CrCuSrAs2 (100) [I-4m2, No. 119], t_film = 6.0 Å / r2SCAN meta-GGA / vacuum work function 3.70 eV
LaAu4AgGa2 [R-3m], (11-20) surface, 4.4 Å film / r2SCAN meta-GGA / vacuum work function 4.02 eV
Sc5SbSe5, (100)-oriented slab, with a thickness of about 12 Å, orientation given in the ordered crystal's own axes / vdW-DF2 / vacuum work function 4.16 eV
Ir5Ta (010) [Cmmm, No. 65], t_film = 17.4 Å / r2SCAN+rVV10 / vacuum work function 5.05 eV
HfTi2C [Cmmm], (100) surface, 4.6 Å film / DFT (PBEsol) / vacuum work function 4.02 eV
Au2IrMg3 (110) [P4/mmm, No. 123], t_film = 13.4 Å / r2SCAN+SOC / vacuum work function 4.21 eV
Fe8N, (101) film, about 8 Å thick / HSE06 hybrid DFT / vacuum work function 4.54 eV
NbTa2P (010) [Cmcm, No. 63], t_film = 14.4 Å / DFT (PBEsol) / vacuum work function 4.49 eV
YPd2Si [Pnma], (100) surface, 10.9 Å film / HSE06 hybrid DFT / vacuum work function 4.41 eV
IrSc2O6 (001) [P4_2/mnm, No. 136], t_film = 18.7 Å / DFT-LDA / vacuum work function 4.21 eV
Al8In (100) [I4/mmm, No. 139], t_film = 17.6 Å / MS1 / vacuum work function 4.07 eV
AlCu5, (10-10)-oriented slab, ~8 Å slab cut parallel to {11-20} of the hexagonal parent structure, with Co occupying the outermost Cu sites / SOGGA / vacuum work function 4.57 eV
V4AuAsN2 [P-6m2], (11-20) surface, 4.5 Å film / DFT (PBEsol) / vacuum work function 4.38 eV
Sc2SbSe [Pmmn], (001) surface, 6.9 Å film / r2SCAN meta-GGA / vacuum work function 4.48 eV
RuSc6P2 (10-10) [P-62m, No. 189], t_film = 6.2 Å / DFT (PBEsol) / vacuum work function 3.08 eV
Ga2AsSb [P21], (100) surface, 11.4 Å film / BEEF-vdW / vacuum work function 4.63 eV
Zn3Au3Ca, (0001)-oriented slab, with a thickness of about 10 Å, orientation given in the ordered crystal's own axes / HSE06 hybrid DFT / vacuum work function 3.25 eV
ZnPdRhY (110) [F-43m, No. 216], t_film = 11.4 Å / HSE06 hybrid DFT / vacuum work function 3.54 eV
Ga2Ag3Sr (110) [C2/m, No. 12], t_film = 8.2 Å / DFT (PBEsol) / vacuum work function 3.40 eV
Rh2NbCa (110) [P4/mmm, No. 123], t_film = 4.4 Å / r2SCAN meta-GGA / vacuum work function 3.50 eV
ZnRh5, (101)-oriented slab, thickness ≈ 10 Å, indexed as {331} in the underlying cubic cell / DFT (PBEsol) / vacuum work function 4.73 eV
FeNi (101) [I4_1/amd, No. 141], t_film = 12.5 Å / rev-vdW-DF2 / vacuum work function 4.77 eV
Hf5Fe4Al [P4/mmm], (110) surface, 8.8 Å film / HSE06 hybrid DFT (remark: doubtful) / vacuum work function 4.21 eV
Cu3Ag4 (001) [C2/m, No. 12], t_film = 15.1 Å / r2SCAN+D4 / vacuum work function 4.15 eV
Zn2Ni3Zr (10-10) [P-3m1, No. 164], t_film = 10.8 Å / HSE06 hybrid DFT / vacuum work function 4.05 eV
beta-tantalum heminitride (11-20), t_film = 10.5 Å / r2SCAN+SOC / vacuum work function 3.92 eV
Mn4UP2 (001) [P4_2/mnm, No. 136], t_film = 3.6 Å / r2SCAN meta-GGA (remark: doubtful) / vacuum work function 4.39 eV
MnTaGe (10-10) [P-62m, No. 189], t_film = 22.2 Å / HSE06 hybrid DFT (remark: doubtful) / vacuum work function 4.20 eV
BiSnSc4N2 (11-20) [P-6m2, No. 187], t_film = 6.6 Å / r2SCAN meta-GGA / vacuum work function 3.37 eV
Al6CoRh2Ru3 (001) [Immm, No. 71], t_film = 6.3 Å / N12 / vacuum work function 4.52 eV
Co6PdNi [P3m1], (11-20) surface, 3.8 Å film / HSE06 hybrid DFT (remark: doubtful: the run may have ended in a false, metastable or unconverged electronic or spin state) / vacuum work function 4.10 eV
Ti4CO (110) [I4_1md, No. 109], t_film = 7.4 Å / DFT-LDA / vacuum work function 2.74 eV